DFT results

Crystal, Space group, Method, Result
K6InTe4Cl, P63mc, r2SCAN+rVV10, ΔE(VB1–VB2) 0.12 eV
Sr3BiAs, "Pmmn, #59", r2SCAN+rVV10, ΔE(VB1–VB2) 0.06 eV
BaGa2TiO6, "C2/c, #15", r²SCAN, mean atomic volume 15.6 Å³/atom
YPd6In5, Cmmm, r²SCAN, real part of the dielectric constant at a wavelength of 633 nm -5.1; imaginary part of the relative permittivity at 633 nm 14
Sc3CoIn3Sn2, "P-62m, #189", r²SCAN, Fermi-level density of states g(EF) in the presence of SOC 0.34 per eV per atom
Sr3Co2O6, "C2/m, #12", r2SCAN+U shifted to the HSE06 gap, "calculated optical absorption onset relative to Eg 0.30 eV; photon energy at which the direct absorption coefficient reaches 10 μm⁻¹ 2.91 eV; linear absorption coefficient (direct transitions, 589 nm) 0.00 per μm; maximum theoretical PV efficiency for a 0.5-micrometer-thick absorber (direct absorption only) 6.2 %"
CsAgBaCl4, P21/m, r2SCAN with spin–orbit coupling, r2SCAN gap with SOC 3.86 eV
KLiVCl6, "C2, #5", r2SCAN+U+rVV10, VBM offset between the two spin channels 0.54 eV; spin splitting between the conduction band edges 0.84 eV
BiScNbO6, "P42nm, #102", r²SCAN, L* 53; color coordinate a* 6; b* (CIELAB color) 5; chroma C* 7
Ta(PO4)2, "Pnma, #62", r²SCAN, average QTAIM atomic volume of Ta 8.9 Å^3; average QTAIM atomic volume of P 2.8 Å^3; average QTAIM atomic volume of O 16.0 Å^3
Ba3Sr7Ga4, "C2/m, #12", r²SCAN, magnetic moment 0.13 Bohr magnetons per atom
SiS2-type beryllium iodide, -, r2SCAN+rVV10, hole effective mass along the a axis 1.5 mₑ; hole effective mass along the c axis 2.2 mₑ; effective hole mass parallel to b 2.4 mₑ